La3Pt4Ge4 (Immm) was studied in r²SCAN, where its DOS at EF equals 0.60 per eV per atom.

Within r²SCAN, Fe5Ir (P4/mmm) is found to have a DOS at EF of 0.46 per eV per atom.